DFT results

Within hybrid DFT (HSE06), ZnCd2HgTe4 (space group P-42m) (remark: doubtful: it includes the strain energy of another functional's geometry) is found to have an energy of mixing from ZnHg3Te4 and ZnCd3Te4 in the P-43m structure of 0.779 meV/atom.